First-principles data

Calculations on the ligand transfer F* + Ga(CH3)3 → CH3* + GaF(CH3)2, which hands CH3 to a top Hf atom (originally bonded to 6 F) on HfF4(100) (1.52 nm² cell) with r2SCAN+rVV10 yield an interatomic C-Hf distance in the activated complex (bond made by the reaction) of 2.24 angstrom, an interatomic Ga-F distance in the activated complex (bond made by the reaction) of 1.94 angstrom, a gallium-carbon distance in the transition-state geometry, for the bond that breaks of 2.79 angstrom, a fluorine-hafnium distance in the transition-state geometry, for the bond that breaks of 2.07 angstrom and a lower bound for the TS imaginary mode (magnitude) of 34 cm⁻¹.